Simulation summary

Task: estimate the r2SCAN meta-GGA result for an O vacancy with added N near the interface of amorphous Al2O3 on amorphous InGaZn4O7 (0.1 Å into the amorphous Al2O3 from interface 1) (remark: one site in one model; not checked against measurements).
Answer: binding energy with respect to atomic N (positive = exothermic binding), q = +1 → +1 4.34 eV and binding energy with respect to atomic N (positive = exothermic binding), q = 0 → 0 4.93 eV

Q: What does HSE06 hybrid DFT give for N-decorated O vacancy near the interface of amorphous Al2O3 on amorphous InGaZnO4 (0.6 Å into the amorphous Al2O3 from interface 1) (remark: one site in one model; a lower structure may be missing; includes a wider rearrangement of the stack; not checked against measurements)?
A: The binding energy with respect to atomic N (positive = exothermic binding), q = +2 → +2 is 1.16 eV.